DFT results

Within GFN1-xTB (tight binding), SnGeSi4 [Imm2, no. 44] (-1.5% equibiaxial strain in (001)) is found to have a lowest optical-branch frequency at the BZ center (negative for an imaginary mode) of 48.33 1/cm.
Nb3CrC2N2 [Cm] was studied in PET-OMat-S (machine-learned potential), where its lowest optical-branch frequency at the BZ center (negative for an imaginary mode) equals 173.8 1/cm.